First-principles data

Q: What does r2SCAN meta-GGA give for a (11-20)-oriented rhombohedral Co<sub>2</sub>Pt<sub>2</sub>Ni<sub>3</sub> surface (R-3m, no. 166) (5.2 Å film)?
A: The density of states N(E) averaged over approximately E<sub>F</sub> ± 0.2 eV is 0.972 states/eV per atom, the electron spin polarization in an energy window around E<sub>F</sub> is -62.84 % and the largest atomic spin magnetic moment is 2.167 μB.